Computed values

| formula | case | theory | remark | result |
|---|---|---|---|---|
| breakdown of CCHCCHCO already adsorbed on nickel (111) into CHCCHC* and CO* | - | RPBE//rev-vdW-DF2 | not checked against measurements | reaction energy (each species adsorbed separately) -0.86 eV |
| OH-terminated amorphous SiO<sub>2</sub> (4.1 OH nm⁻²) | reaction [C4H9O3P]H* + Hf(MeCp)2Me(OMe) → [C4H9O3P]Hf(MeCp)2(OMe)* + CH4 (Hf(MeCp)2Me(OMe) = methoxo(methyl)bis(methylcyclopentadienyl)hafnium) at a full inhibitor layer of butylphosphonic acid (bound by BuPO3H2 + OH* → PC4H10O3* + H2O; 3.4 per nm²), 1.45 nm² of surface per supercell | HSE06-D3(BJ)//r2SCAN+rVV10 | not checked against measurements; a spectator ligand has slipped on or left its metal; one patch of a glass that a learned potential made; the slab has a lower form | reaction energy (from the separated reactants to the adsorbed products) -1.95 eV |
| CNH(a) → CN(a) + H(a) on NiAl(110)-Al/Ni | - | r2SCAN+rVV10//rev-vdW-DF2 | not checked against measurements | reaction energy (each species adsorbed separately) -0.19 eV |
| the reaction BH2* → BH* + H* on Ir(111) | - | rev-vdW-DF2 | not checked against measurements | reaction energy (each species adsorbed separately) -0.43 eV |
| Ge(001)-(2×1)-H surface | reaction H* + H* → H2(g) (recombinative desorption) at the two atoms of one dimer (Ge-H and Si-H), slab model with a 2.56 nm² lateral cell | r2SCAN+rVV10 | not checked against measurements; other bonds change too; the surface rearranged as it relaxed | reaction energy (to the separated products) 1.75 eV; reaction energy (to the adsorbed products, before desorption) 1.71 eV; desorption energy of the gaseous product 0.05 eV |
| reaction Ru(acac)3* → Ru(CH3C(O)CC(CH3)O)(acac)2* + H* on Ru/Si-terminated CsCl-type RuSi(110) | acac: acetylacetonate | r2SCAN+rVV10//rev-vdW-DF2 | this method puts whole depositions too far uphill | reaction energy (each species adsorbed separately) -1.28 eV |
| Mo(CO)3* dissociation into Mo(CO)2* and CO* on Mo(111) | - | RPBE//rev-vdW-DF2 | this method puts whole depositions too far uphill | reaction energy (each species adsorbed separately) 0.66 eV |
| porous methylated silica glass (SiCOH) containing two CH3 groups per three Si (modeled by Si<sub>27</sub>C<sub>18</sub>O<sub>45</sub>H<sub>54</sub>) | reaction Si-O + H2O → Si-OH + H-O of one molecule with one Si-O bond, single 1.61 Å bond picked for low TS energy, attacked Si 4-fold coordinated by O, leaving O 2-fold coordinated by Si, bond angle at that O 148° | PBE0-D3(BJ) on r2SCAN+rVV10 geometries | the same calculation in r2SCAN+rVV10 missed its lab check on reaction energies; the glass is a bond-switching model | reaction energy (from the free gas and the empty glass, negative if favourable) -0.19 eV |
| CHCHCHCHC* + O* → CHCCHCHC* + OH* on W(110) | - | r2SCAN+rVV10//rev-vdW-DF2 | not checked against measurements | reaction energy (each species adsorbed separately) 0.40 eV |
| amorphous SiBCN with 8 at.% H (Si<sub>28</sub>B<sub>24</sub>N<sub>54</sub>C<sub>8</sub>H<sub>10</sub> model) | reaction B-N + H2O → B-OH + H-N of one molecule with one B-N bond, search over bonds of this kind, lowest result | r2SCAN+rVV10 | this method missed its lab check on reaction energies; the glass is a bond-switching model; this glass's gap and easiest reactions may be those of defects | reaction energy (from the free gas and the empty glass, negative if favourable) -2.35 eV |
| CH<sub>3</sub>N(a) → CH<sub>3</sub>(a) + N(a) on CoSi(100)-Co/Si | - | RPBE//rev-vdW-DF2 | not checked against measurements | reaction energy (each species adsorbed separately) 0.39 eV |
| bond scission of adsorbed SiHCl that gives SiCl* and H* on copper (111) | - | RPBE//rev-vdW-DF2 | not checked against measurements | reaction energy (each species adsorbed separately) -0.11 eV |